Computed values

r2SCAN meta-GGA gives neutral antisite Ga on the Mg sublattice (GaMg) (next to 2 Ga and 10 Mg) in intermetallic Mg$_{14}$GaSn (P$\bar{6}$m2, no. 187) (periodic cell with 32 atoms) a density of states within about 0.4 eV of the Fermi level of 0.391 states/eV per atom.
DFT (PBEsol) gives the (110) face of intermetallic SrGa$_2$Al (Pnma, no. 62) (t$_{film}$ = 9.1 Å) a density of states within about 0.2 eV of the Fermi level of 0.453 states/eV per atom.
DFT (PBEsol) predicts that the (11$\bar{2}$0) face of SrAlSiH (P3m1, no. 156) (t$_{film}$ = 12.6 Å) has an electron affinity of 3.57 eV.
B3LYP gives magnesium vanadium oxide (MgV$_4$O$_{10}$) (P$\bar{1}$, no. 2) a computed widest gap near the Fermi level of 2.769 eV, a computed gap between filled and empty levels of 2.769 eV and a largest spin moment on one atom of 0.786 μB.
DFT-LDA gives a neutral Zn monovacancy (VZn) in strontium zinc bismuth antimonide (SrZnBiSb) (C2/m, no. 12) (32-atom simulation cell, with respect to the elemental phases) (remark: doubtful: it includes the strain energy of another functional's geometry) a formation energy of 0.36 eV.
r2SCAN meta-GGA gives a neutral Au monovacancy (VAu) (site 1 of 2) in intermetallic Zr$_3$Ti$_3$Au$_2$ (Pmm2, no. 25) (32-atom simulation cell, with respect to the elemental phases) a formation energy of 4.39 eV.
DFT-LDA predicts that H substituting for O (HO) in scandium tin oxide (Sc$_3$SnO) (Pm$\bar{3}$m, no. 221) (substitution level 1/8) has a density of states within about 0.4 eV of the Fermi level of 0.821 states/eV per atom.
r2SCAN meta-GGA predicts that TaFeRhZn (F-43m) has a lattice constant a of 6.020 Å.
HSE06 hybrid DFT predicts that neutral antisite Pd on the Pt sublattice (PdPt) in intermetallic Ba$_4$PtPd$_2$ (I$\bar{4}$2d, no. 122) (periodic cell with 28 atoms) has a density of states within about 0.4 eV of the Fermi level of 0.465 states/eV per atom.
EAM (force field) gives Ag5Cu3 (Pmm2) a bulk modulus of 114 GPa.
optB86b-vdW predicts that YAgS2 (P-421m) has a hole mass (harmonic mean over directions) of 0.670 m_e.
vdW-DF-C09 gives Mo2O2ICl7 (P1) a mean electron effective mass of 1.11 electron masses.
r2SCAN meta-GGA gives the (110) face of intermetallic BaSr$_3$Cu$_2$ (C2/m, no. 12) (t$_{film}$ = 4.2 Å) a density of states within about 0.2 eV of the Fermi level of 0.842 states/eV per atom.
HSE06 hybrid DFT predicts that the (010) face of sodium titanium nickel sulfide (Na$_2$TiNi$_2$S$_4$) (C2/m, no. 12) (t$_{film}$ = 5.2 Å) (remark: doubtful) has a computed band gap of 0.99 eV.
r2SCAN meta-GGA gives a neutral Ba interstitial in BaPt2Ga2 (I4/mmm) (25-atom cell) a largest shift of a host atom of 2.219 Å.
WC gives the (110) surface of Zr2PdGa (P4/mmm) (4.3 Å film) a density of states within about 0.2 eV of the Fermi level of 1.610 states/eV per atom.
r2SCAN+SOC gives Ni substituting for Pt (site 4 of 7) in Pt7Cu5 (P4mm) (14.3% Ni) a density of states within about 0.4 eV of the Fermi level of 0.845 states/eV per atom, a net spin moment of the cell of 1.35 μB, a largest spin moment on one atom of 0.787 μB and a largest orbital moment on one atom, in size of 0.056 μB.
MS2 predicts that B substituting for Al (BAl) (9-fold site) in intermetallic RuAl$_3$ (P4$_2$/mnm, no. 136) (substitution level 1/24) (remark: doubtful: it includes the strain energy of another functional's geometry) has a substitution energy of 2.30 eV.
r2SCAN meta-GGA gives intermetallic Co$_4$Pt$_3$ (I4/mmm, no. 139) a computed band gap of 0.00 eV.
MGGAC predicts that the (11-20) surface of MgYNi2Si2 (P-3m1) (6.0 Å film) has a density of states within about 0.2 eV of the Fermi level of 0.578 states/eV per atom.
DFT-LDA predicts that a slab model of the (11$\bar{2}$0) surface of calcium silver gold arsenide (Ca$_2$AgAuAs$_2$) (around 9 angstroms thick, outermost silver swapped out for mercury) has a computed band gap of 0.00 eV.
r2SCAN meta-GGA predicts that the (100) face of intermetallic ScIrGa (Pnma, no. 62) (t$_{film}$ = 12.6 Å) has a density of states within about 0.2 eV of the Fermi level of 0.602 states/eV per atom.
HISS gives the (10$\bar{1}$0) face of hafnium palladium silicide (HfPdSi) (P$\bar{6}$2m, no. 189) (t$_{film}$ = 18.9 Å) a density of states within about 0.2 eV of the Fermi level of 0.224 states/eV per atom.
HISS gives the (010) surface of Cu2SiTe3 (Cc) (12.5 Å film) (remark: doubtful: it includes the strain energy of another functional's geometry) a surface energy of 0.59 J/m².
EAM (force field) gives intermetallic TiTaMoCo (F$\bar{4}$3m, no. 216) a volume of 15.6 Å³ per atom.
MACE-MPA-0 (machine-learned potential) predicts that VW4Si3 (I4/mcm) has an elastic constant C44 of 91.51 GPa, a Poisson's ratio (Hill average) of 0.338, a longitudinal speed of sound in a polycrystal of 5.819 km/s, a transverse speed of sound in a polycrystal of 2.881 km/s and an elastic Debye temperature of 399.2 K.
HSE06 hybrid DFT predicts that a neutral H interstitial in Zn2SnSi2O8 (C2/m) (26-atom cell, from the pure elements) (remark: doubtful: it includes the strain energy of another functional's geometry) has a formation energy of 1.31 eV.
PET-OMat-S (machine-learned potential) predicts that intermetallic SrMgGa (Pnma, no. 62) has a formation energy of -0.31 eV per atom.
N12 predicts that intermetallic Sr$_2$PdSn$_3$ (Fmmm, no. 69) has a density of states within about 0.4 eV of the Fermi level of 0.461 states/eV per atom.
DFT (PBEsol) predicts that Sn substituting for Ga (SnGa) in intermetallic Rh$_3$NiGa$_2$ (P4/mmm, no. 123) (substitution level 1/8) has a density of states within about 0.4 eV of the Fermi level of 0.838 states/eV per atom, a spin polarisation near the Fermi level of -34.56 %, a net spin moment of the cell of 5.111 μB and a largest spin moment on one atom of 0.760 μB.
r2SCAN meta-GGA gives a neutral S vacancy (site 6 of 6) in PbCdS2 (P1) (24-atom cell, from the pure elements) a formation energy of 2.52 eV.
DFT (PBEsol) gives Cs$_4$OBr$_2$ (I4/mmm, no. 139) (remark: doubtful) a hole mass (harmonic mean over directions) of 0.932 m_e.